N–Nb pair (3-fold coordinated N) in 2-nm-thick HfO₂ on top of 1.17-nm-thick SiO₂ with a dipole potential step of +0.2 V by HSE06 trap levels in a Markov noise model with charge-sheet steps -> random telegraph noise as log₁₀(RTN/µV) 1.94